{"formula": "ZnPd6Zr", "sg": "#123", "case": "neutral Zn_Pd center (site 2 of 2), 32 atoms per supercell, pure elements as reference", "xc": "SevenNet-l3i5 (machine-learned potential)", "defect formation enthalpy ΔHf [eV]": -0.19}
{"formula": "ScInAl6N8", "sg": "P3m1", "case": "neutral Sc-on-In antisite, 64-atom cell, from the pure elements", "xc": "hybrid DFT (HSE06)", "remark": "doubtful: it includes the strain energy of another functional's geometry", "defect formation enthalpy ΔHf [eV]": -4.21}